Simulation summary

Q: What does PBE0 give for an In–H defect pair (In_{Zn}–Hᵢ) in zincite (ZnO)?
A: The transition level (2+/0) above Ev is 2.83 eV.

Task: estimate the r²SCAN with HSE06 band edges result for interstitial H (Hᵢ) in Ag₂₅Bi₃O₁₈ [P3̄, trigonal] (remark: further charges may be stable).
Answer: transition level (+/-) above Ev 0.99 eV and transition level (+/-) below Ec 0.11 eV

Task: estimate the r²SCAN with HSE06 band edges result for S on Zn's site in Zn2OS [I-42d] (remark: further charges may be stable).
Answer: transition level (2+/0) above Ev 1.04 eV and transition level (2+/0) below Ec 1.52 eV

Q: What does DD-RSH-CAM give for Ba-site La (La_{Ba}) in Ba₃SrO₄ [Cmmm, orthorhombic] (site 4f at 0.25 0.25 0.5) (remark: further charges may be stable)?
A: The donor level (+/0) above Ev is 4.72 eV and the donor level (+/0) below Ec is 0.00 eV.

Task: estimate the r²SCAN with HSE06 band edges result for a B vacancy (V_{B}) in Ba₂Mg(BO₃)₂ [R3̄m, rhombohedral] (remark: further charges may be stable).
Answer: double donor level (2+/+) above Ev 0.43 eV, double donor level (2+/+) below Ec 6.18 eV, transition level (+/-) above Ev 2.09 eV, transition level (+/-) below Ec 4.51 eV, double acceptor level (-/2-) above Ev 2.25 eV and double acceptor level (-/2-) below Ec 4.36 eV

Task: estimate the r²SCAN with HSE06 band edges result for interstitial Cu in BaCu2Se2 [Pnma].
Answer: donor level (+/0) above Ev 1.58 eV and donor level (+/0) below Ec 0.11 eV

Task: estimate the HSE06 result for interstitial Mo (Moᵢ) in t-ZrO₂.
Answer: transition level (6+/5+) above Ev 2.07 eV, transition level (6+/5+) below Ec 3.65 eV, transition level (5+/4+) above Ev 2.32 eV, transition level (5+/4+) below Ec 3.39 eV, transition level (4+/3+) above Ev 2.50 eV and transition level (4+/3+) below Ec 3.21 eV

Q: What does r²SCAN with HSE06 band edges give for O-site Cl (Cl_{O}) in Zn₂As₂O₇ [C2/c, monoclinic] (site 8f at 0.05 0.35 0.44)?
A: The transition level (+/-) above Ev is 2.74 eV and the transition level (+/-) below Ec is 1.46 eV.

Q: What does HSE06 give for N on O's site next to interstitial F in monoclinic HfO2 [P21/c] (remark: N_O–F_i(+3) can rearrange into a lower defect; the host may rearrange around N_O–F_i(+3); N_O–F_i(+2) can rearrange into a lower defect; the host may rearrange around N_O–F_i(+2); N_O–F_i can rearrange into a lower defect)?
A: The triple donor level (3+/2+) above Ev is 1.49 eV and the triple donor level (3+/2+) below Ec is 4.20 eV.

Task: estimate the r²SCAN+rVV10 with HSE06 band edges result for a Ca vacancy (V_{Ca}) in BaCa₅Te₆ [C2/m, monoclinic] (site 4g at 0 0.33 0).
Answer: double acceptor level (-/2-) above Ev 0.50 eV and double acceptor level (-/2-) below Ec 1.76 eV

Task: estimate the r²SCAN with HSE06 band edges result for Zr on Bi's site in Bi2O3 [P-421c].
Answer: donor level (+/0) above Ev 2.67 eV and donor level (+/0) below Ec 0.00 eV

Q: What does r2SCAN give for a vacancy–vacancy defect pair (V_{Cd}–V_{Cd}) in zinc-blende CdTe (remark: v_Cd–v_Cd can rearrange into a lower defect)?
A: The triple acceptor level (2-/3-) above Ev is 0.93 eV.

Task: estimate the HSE06 result for C on As's site in K3Ag3As2 [R-3m].
Answer: donor level (+/0) above Ev 0.17 eV, donor level (+/0) below Ec 1.47 eV, acceptor level (0/-) above Ev 1.05 eV and acceptor level (0/-) below Ec 0.59 eV

Task: estimate the DD-RSH-CAM result for a S vacancy (V_{S}) in Mg₂TeS [P3m1, trigonal] (remark: further charges may be stable).
Answer: transition level (2+/0) above Ev 1.68 eV, transition level (2+/0) below Ec 1.41 eV, acceptor level (0/-) above Ev 3.00 eV and acceptor level (0/-) below Ec 0.09 eV

Q: What does HSE06 give for a native W interstitial (Wᵢ) in Y₂WO₆ [P2₁2₁2₁, orthorhombic] (remark: further charges may be stable; From another starting structure this defect rearranged the whole cell, so a lower form exists, its energies are upper limits, and its levels may be wrong)?
A: The double donor level (2+/+) above Ev is 3.40 eV, the double donor level (2+/+) below Ec is 1.58 eV, the donor level (+/0) above Ev is 4.11 eV and the donor level (+/0) below Ec is 0.88 eV.

Task: estimate the DD-RSH-CAM result for a native Cs interstitial (Csᵢ) in CsAsSe₂ [Pbca, orthorhombic] (remark: further charges may be stable).
Answer: donor level (+/0) above Ev 1.76 eV and donor level (+/0) below Ec 0.74 eV

Q: What does r²SCAN with HSE06 band edges give for O-site N (N_{O}) in tetragonal SrMoO₄ (remark: further charges may be stable)?
A: The triple donor level (3+/2+) above Ev is 1.38 eV, the triple donor level (3+/2+) below Ec is 3.87 eV, the double donor level (2+/+) above Ev is 1.71 eV, the double donor level (2+/+) below Ec is 3.53 eV, the donor level (+/0) above Ev is 1.71 eV and the donor level (+/0) below Ec is 3.53 eV.

Q: What does HSE06 give for O-site F (F_{O}) in huntite-type HoAl₃(BO₃)₄ (site 9e at 0.85 0 0.5) (remark: 4f levels left out)?
A: The transition level (+/-) above Ev is 5.71 eV and the transition level (+/-) below Ec is 1.81 eV.

Q: What does r²SCAN+rVV10 with HSE06 band edges give for Tb-site Zr (Zr_{Tb}) in CsTbZnSe₃ [Cmcm, orthorhombic] (remark: 4f levels left out)?
A: The donor level (+/0) above Ev is 2.04 eV, the donor level (+/0) below Ec is 0.95 eV, the acceptor level (0/-) above Ev is 2.81 eV and the acceptor level (0/-) below Ec is 0.18 eV.

Q: What does DD-RSH-CAM give for Se-site F (F_{Se}) in Cu₂CdSiTeSe₃ [Cm, monoclinic] (site 4b at 0.36 0.28 0.22)?
A: The donor level (+/0) above Ev is 1.77 eV and the donor level (+/0) below Ec is 0.01 eV.

Task: estimate the r²SCAN with HSE06 band edges result for interstitial H (Hᵢ) in Lu₃AlO₆ [Cmc2₁, orthorhombic].
Answer: transition level (+/-) above Ev 3.31 eV and transition level (+/-) below Ec 2.48 eV

Task: estimate the HSE06 result for a Cu vacancy (V_{Cu}) in AgCuS [Pnma, orthorhombic].
Answer: acceptor level (0/-) above Ev 0.03 eV and acceptor level (0/-) below Ec 1.19 eV

Q: What does HSE06 give for interstitial H (Hᵢ) in Mg₂TeSe [Cm, monoclinic]?
A: The transition level (+/-) above Ev is 1.32 eV and the transition level (+/-) below Ec is 1.69 eV.

Task: estimate the HSE06 result for a native O interstitial (Oᵢ) in α-ZnP₂O₆ [C2/c, monoclinic].
Answer: double donor level (2+/+) above Ev 0.30 eV, double donor level (2+/+) below Ec 6.78 eV, donor level (+/0) above Ev 1.90 eV, donor level (+/0) below Ec 5.18 eV, transition level (0/2-) above Ev 3.33 eV and transition level (0/2-) below Ec 3.75 eV